Computed values

Q: What does rev-vdW-DF2 give for Si3H8* → SiH3SiHSiH3* + H* on Co/Si-terminated CoSi(100) with 4.3 preadsorbed PF3 per nm² (in-plane cell area 1.17 nm²) (remark: further bonds break past the saddle)?
A: The Si-H distance in the transition state (breaking bond) is 1.86 Å, the magnitude of the transition state's imaginary frequency (rigid slab) is 752 cm-1, the net Bader charge on the adsorbate in the transition state is -0.05 e and the zero-point correction to the forward barrier is -0.04 eV.